First-principles data

Formula  Space group  System  Method  Remark  Result
aqueous cleavage of the Si-O bond of Si(OSiH3)2(CH3)-OSiH3 (a cluster model of a low-k organosilicate) by H2O2 (keeping its O-O bond)  -  1 M etchant, 3 more waters treated explicitly, associative channel  LC-ωPBE-D3(BJ)/SMD//B3LYP-D4  this method missed its lab check  Gibbs free energy of activation ΔG‡ at 25 °C for the greatest climb from the reactants or any previously reached minimum 112.7 kJ mol⁻¹; log10 of the Eyring rate constant per bond (s⁻¹) at 25 °C and 1 M etchant -6.9
the reaction Mo(OH)* → Mo* + OH* on Si-terminated hexagonal MoSi2(10-11)  -  -  rev-vdW-DF2  the saddle has no imaginary mode on a rigid slab  Mo-O bond length in the transition state (breaking bond) 2.41 Å; net Bader charge on the adsorbate in the activated complex -0.37 e; change in forward activation energy on including zero-point energy 0.02 eV
ZnInGaO4 (IGZO)  R3m, no. 160  Y at the Zn position, modeled as ordered, q = +1 defects at 1E20/cm³, no phonon scattering by electrons or holes  r2SCAN + T-matrix and Boltzmann transport  this method missed its lab check on dopants that give free carriers; the real, disordered material conducts heat much less well  avg. phonon-defect scattering rate (ΔM only, f = 0.5 THz) 0.00068 ns⁻¹; avg. phonon-defect scattering rate (ΔM only, f = 1 THz) 0.012 ns⁻¹; avg. phonon-defect scattering rate (ΔM only, f = 1.5 THz) 0.075 ns⁻¹; avg. phonon-defect scattering rate (ΔM only, f = 2 THz) 0.38 ns⁻¹; avg. phonon-defect scattering rate (ΔM only, f = 3 THz) 5.9 ns⁻¹; avg. phonon-defect scattering rate (ΔM only, f = 4 THz) 14 ns⁻¹
amorphous indium-gallium oxide (3:1 In:Ga)  -  Ga atom (bonded to 5 O; 3.25 Å from the defect) at interstitial H (charge -1; as a hydroxyl; nearest metals In at 2.6 Å, In at 2.7 Å, In at 2.8 Å, In at 2.9 Å and In at 3.1 Å)  r²SCAN  such values missed their lab check; a learned potential made the glass; it may ionize in a larger cell; metals trap two of the electrons, and in HSE06 such forms are almost never as stable as charge +1  gallium-71 quadrupolar coupling C_Q 6.7 MHz; EFG asymmetry parameter η 0.34
gas-phase reaction MoH2Cp2 + cyclo[OSiH2OSiH2OSiH2] → MoH(OSiH2OSiH2OSiH3)Cp2  -  second reactant: a molecular model of a siloxane ring of three Si; surface modeled: silica  ωB97X-D3(BJ)  -  bond length r(Mo–H) (reactant 1, reacting bond) 1.67 Å; first-reactant Mayer bond order for the Mo–H bond that undergoes reaction 0.84; Hirshfeld charge of Mo in the first reactant 0.35 e; reacting Si-O bond distance in reactant 2 1.64 Å; Mayer bond order of the reacting Si-O bond in the second reactant 1.11; q_Hirshfeld(Si) at the reaction site in reactant 2 0.51 e
an isolated pair of neutral V and Br atoms  -  lowest electronic state found, spin-unrestricted  scalar-relativistic r2SCAN  -  spin-squared expectation value ⟨S²⟩ at 0.25 Å 2.01; spin-squared expectation value ⟨S²⟩ at 0.3 Å 2.01; spin-squared expectation value ⟨S²⟩ at 0.35 Å 0.00; spin-squared expectation value ⟨S²⟩ at 0.4 Å 0.00; spin-squared expectation value ⟨S²⟩ at 0.45 Å 0.00; spin-squared expectation value ⟨S²⟩ at 0.5 Å 0.00
amorphous indium-zinc oxide (1:5 In:Zn)  -  Zn atom (bonded to 4 O; 3.97 Å from the defect) at interstitial H (charge -1; as a hydroxyl; nearest metals Zn at 2.4 Å, Zn at 2.5 Å, Zn at 2.5 Å, Zn at 2.5 Å and Zn at 2.6 Å)  HSE06 on r2SCAN geometries  such values missed their lab check; a learned potential made the glass; it may ionize in a larger cell; metals trap two of the electrons, and in HSE06 such forms are almost never as stable as charge +1  ⁶⁷Zn quadrupolar coupling constant C_Q 27.5 MHz
wet-etch step in which aqueous OH⁻ breaks the Ga-O bond of the Ga2O3 cluster model Ga(OH)2(H2O)-OGa(OH)2(H2O)  -  reactants plus 3 explicit H2O, etchant conc. 1 M, hydrolysis route  ωB97M-V/SMD//B3LYP-D4  this method missed its lab check; the change with temperature is unreliable; the metal has fewer neighbors than in many solids, so may react far more easily than its film; the metal may hold too few waters; ωB97M-V's barriers on metals are below measured ones; forms with a further bridge, which can be much lower, were left out  Gibbs free energy of activation ΔG‡ at 80 °C for the greatest climb from the reactants or any previously reached minimum 29.0 kJ mol⁻¹; log10 of the Eyring rate constant per bond (s⁻¹) at 80 °C and 1 M etchant 8.6
α-cristobalite SiO2(101) with 4.9 Si-CH3 per nm²  -  surface C atom (bonded to 3 H, and to Cl of the adsorbate; 1.5 Å above the adsorbate-free surface's top heavy atom) beside reacted Cl2 (split into CH3Cl (with CH3 from the slab, with no bond to the surface) and Cl (on Si)), coverage 0.61 per nm²  HSE06 ΔSCF on r2SCAN+rVV10 geometries  its lab check passed, but had no case like this; other products may be lower  carbon 1s ionisation energy referred to the adsorbate-free surface's vacuum level after calibration against a single measured line 291.20 eV
an O vacancy in a stack of amorphous Al2O3 between TiN(001) electrodes  -  5.4 Å from the electrode's outer plane at interface 1, in the amorphous Al2O3, at a site bonded to 3 Al, 8.6×10¹³ per cm²  HSE  one site in one model; includes a wider rearrangement of the stack; a lone defect's would differ; not checked against measurements  E^f at E_F of the metal electrode, vs. O2 molecules 4.92 eV; ΔE for O scavenging from this site into an inner N site of the electrode, displaced N towards or into the interface (negative if favourable) 5.78 eV; gettering energy of this site's O at pre-existing N vacancies in the electrode (negative = favorable) 0.89 eV; ΔE for O transfer from this site to the nearest interface (negative = exothermic) -0.12 eV
the gas-phase dissociation PF2Br⁻ → PFBr + F⁻  -  -  ωB97M-V//ωB97X-D3(BJ)  not checked against measurements  energy of dissociation at 0 K 2.84 eV
zinc-blende gallium(III) arsenide  -  N at the As position adjacent to a Ga-site vacancy, charge -1, spin 1, about Cs symmetry, nucleus: As with 4 Ga at 2.45 to 2.48 Å, 4.08 Å from the atom with the most spin, mean of 2 alike  PBEsol on HSE06 geometries  the isotropic part lacks core polarization; in a test radical the isotropic part was over 25% off the all-electron value  ⁷⁵As isotropic hyperfine coupling constant a_iso 8.96 MHz; axial hyperfine interaction parameter b for ⁷⁵As (where A∥ = a + 2b) 8.16 MHz
diamond cubic Si  Fd-3m  N on Si's site next to a vacancy of Si, net spin 0 μB at charge +1 and 1 μB at charge 0  HISS  this method missed its lab check  trap level E_t − E_v (+1/0) 0.33 eV; trap depth E_c − E_t (+1/0) 1.09 eV
wurtzite AlN co-doped with Zn (16.7% of cation sites) and Ge (16.7% of cation sites)  -  0 GPa, Al32Zn8Ge8N48 quasirandom supercell, single configuration  HSE  the same calculation in r2SCAN+rVV10 missed its lab check  electronic dielectric constant in the basal plane 4.52; ion-clamped dielectric constant parallel to c 4.68
amorphous Si3N4 with 4.3 NH2 and 4.3 NH per 100 Å² of surface  -  reaction N-H* + MoO2Cl2 → N-MoO2Cl* + HCl at a full inhibitor layer of phenol (bound by phenol → C6H5O* + H*; 1.7 per nm²), supercell area of 1.16 nm²  optB88-vdW//r2SCAN+rVV10  not checked against measurements; its edge-sharing tetrahedra may be unusually reactive; one patch of a glass that a learned potential made; the slab has a lower form  energy of the transition state with respect to the separated reactants -0.15 eV; activation barrier from the adsorbed state 1.24 eV; ΔE, separated reactants → adsorbed products -0.50 eV; reaction energy including product desorption, relative to the separated reactants 0.00 eV
aqueous Ti(OH)3-NHTi(OH)3  -  before any attack on the bond shown by the dash, its lowest tautomer has a proton moved  B3LYP-D4/C-PCM  -  Ti–N distance to the leaving group 2.113 Å
gaseous SiCl(OH)2  -  name: chlorodihydroxosilicon  PBE0-D3(BJ)//ωB97X-D3(BJ)  not checked against measurements  ionization energy without geometry relaxation 8.67 eV; ionization energy (adiabatic) 7.24 eV; vertical first electron affinity 0.96 eV; adiabatic electron affinity 1.89 eV; vertical detachment energy of the anion 3.10 eV
interstitial Cu in amorphous AlN  -  net charge +1, Fermi energy at midgap, cell average over ground-state sites  DD-PBE0 on r2SCAN geometries  not checked against measurements; a learned potential made the glass  E_sol (ref. free Cu atom) -2.41 eV
clean (110)-oriented RuAl surface  -  Cl atom (bonded to Al and 2 Ru of the surface) of reacted ClF3 (split into Cl (on Al and Ru), F (on Al and Ru) and 2 × F (on Al)), surface coverage 1.00 nm⁻²  PBEsol ΔSCF on r2SCAN+rVV10 geometries  its lab check passed, but had no case like this; other products may be lower  Cl 2p3/2 BE (vs. E_F, one-point calibration to experiment) 198.89 eV
clean TiN (100) facet  -  bis(cyclopentadienyl)dihydridomolybdenum adsorbed on a full inhibitor layer of aniline (bound by aniline → C6H6N* + ½ H2; 4.5 per nm²), less one molecule per cell,, 1.78 nm² supercell, gas pressure 10 Pa  transition-state theory on r2SCAN+rVV10  not checked against measurements; with estimated vibrations  log10 θ_eq of the intact molecule at 250 °C, neglecting reactions -9.0
reaction Rh(MeCp)* + H* → Rh* + MeCpH* on Rh(211)  -  MeCpH: 1-methylcyclopentadiene  RPBE//rev-vdW-DF2  this method puts whole depositions too far uphill  reaction energy at infinite separation of the adsorbed species 0.30 eV
gaseous SiH(OH)2  -  name: hydridodihydroxosilicon  ωB97M-V//ωB97X-D3(BJ)  not checked against measurements  ionization energy without geometry relaxation 8.01 eV; ionization energy (adiabatic) 6.71 eV; vertical first electron affinity 0.49 eV; adiabatic electron affinity 1.21 eV; vertical detachment energy of the anion 1.91 eV
gas-phase SnF4⁺ production via e⁻ + SnF4(C2H4) → SnF4⁺ + C2H4 + 2e⁻  -  -  PBE0-D3(BJ)//ωB97X-D3(BJ)  not checked against measurements  thermodynamic threshold (T = 0 K) 14.20 eV
initially bare W(110), after adsorbing 4.7 Cl per nm²  -  removal of one surface atom as WCl4(g), 0.85 nm² cell  RPBE//r2SCAN+rVV10  not checked against measurements; an upper bound  lowest removal energy found among the sites, with any ligands supplied by the surface 7.47 eV